{"compound": "OH-terminated α-cristobalite SiO2(101) with 4.9 single Si-OH groups per nm²", "system": "band of the rock of CH3 bonded to Si (mixed with the antisymmetric Si-C stretch of CH3 bonded to Si; the 3rd highest in wavenumber of 3 such; 2 modes per cell) at the reacting site before the step O-SiMe3* + SiCl4 → O-SiCl3* + SiMe3Cl (earlier: SiMe3(NMe2) binds at O-H and loses NMe2 as HNMe2), 1.6 nm² cell", "method": "HSE06-D3(BJ)", "remark": "not checked against measurements; less sure, as it couples to atoms that were held", "absolute IR intensity A per cell (E-field perpendicular to the surface) [km/mol]": 0.4}